First-principles data

We ran r2SCAN on Co3CuGa4 (P4/mmm) and found that its mean Bader basin volume (Co) is 12.0 Å³, its mean Bader basin volume (Cu) is 12.6 Å³ and its mean Bader basin volume (Ga) is 11.9 Å³.
When ordered Na0.5Li0.5CdF3 (R3) is calculated with r2SCAN shifted to the HSE06 gap, the refractive index at long wavelengths is 1.48, the electronic permittivity is 2.20, the refractive index at 589 nm is 1.49, the birefringence at long wavelengths is 0.011, the birefringence at 589 nm is 0.011 and the Abbe number is 69.